Formula	Space group	Case	Method	Remark	Result
PdAu14In	Amm2	neutral Au vacancy (site 1 of 7), 32-atom cell, from the pure elements	LDA	doubtful: it includes the strain energy of another functional's geometry	E_form 1.44 eV
Ti₂In₂N	R-3m, #166	neutral N self-interstitial, 35-atom simulation cell, with respect to the elemental phases	LDA	doubtful: it includes the strain energy of another functional's geometry	E_form -0.49 eV
TcF2Cl2	Cmmm	neutral Cl-on-Tc antisite, 30-atom cell, from the pure elements	r2SCAN+rVV10	-	E_form 5.73 eV
Ti2Pd9Ge	P4/mmm	Au substituting for Pd (site 3 of 4), 1 in 36	r2SCAN+SOC	doubtful: it includes the strain energy of another functional's geometry	substitution energy 0.31 eV
Ca₄Nb₄Sn₃Ge	Amm2, #38	-	PET-MAD-S 1.6 (machine-learned potential)	-	atomic volume 24.3 Å³ per atom
CrCo7	Fm-3m	neutral Co-on-Cr antisite, 32-atom cell	PBEsol	doubtful	average outward movement of the atoms coordinating the defect site -0.001 angstrom; displacement d_max of the most displaced host atom 0.003 angstrom
(110) Pb₃SSeTe surface	C2/m, #12	film thickness 12.4 Å	PBEsol	-	surface energy σ 0.30 J/m2
VPtSSe₃	Cm, #8	two-dimensional structure, 1-layer	r2SCAN+D3(BJ)	-	cleavage energy 0.45 J/m2